Calculated properties

| formula | symmetry | method | remark | net magnetization [μ_B/atom] | measured |
|---|---|---|---|---|---|
| antiperovskite Mn3SnN | Pm-3m | PBEsol+SOC | - | 1.82 | saturation moment per atom 0.396 μB (perovskite, ferromagnetic, per Mn atom) |
| Na<sub>2</sub>MoOBr<sub>5</sub> | No. 107 | DD-PBE0 | not the ground state | 0.11 | - |
| Pt<sub>7</sub>Ni | No. 225 | LDA | doubtful | 0.21 | - |
| Mn<sub>3</sub>Si (trimanganese silicide) | No. 223 | AM05 | - | 0.40 | - |